Simulation summary

crystal & symmetry & case & method & remark & atomic p spin population ρ$_p$ (PAW sphere) [electrons] \\
\hline
monoclinic zirconium oxide & P2$_1$/c & Ca–vacancy complex (Ca$_\text{Zr}$–V$_\text{O}$), charge +1, spin 1/2, on the O site with 3 Zr at a mean 2.09 Å, about C1 symmetry, nucleus: O with 2 Zr at 1.98 to 2.08 Å and 1 Ca at 2.27 Å, 2.83 Å from the atom with the most spin & hybrid DFT (HSE06) & this charge is never the stable one & 0.027 \\
wurtzite AlN & P63mc & Li on Al's site, charge -1, spin 1/2, about C3v symmetry, nucleus: N with 3 Al at 1.89 Å and 1 Li at 2.37 Å, with the most spin & hybrid DFT (HSE06) & - & 0.486 \\
monoclinic HfO2 & P21/c & Ba on Hf's site next to Ti on Hf's site, charge -1, spin 1/2, about C1 symmetry, nucleus: O with 3 Hf at 2.05 to 2.11 Å, 2.59 Å from the atom with the most spin & hybrid DFT (HSE06) & this charge is never the stable one & 0.024 \\
α-aluminium oxide & R-3c & La–Zn complex (La$_\text{Al}$–Zn$_\text{Al}$), charge 0, spin 1/2, about C1 symmetry, nucleus: O with 3 Al at 1.85 to 1.97 Å, with the most spin & hybrid DFT (HSE06) & - & 0.473 \\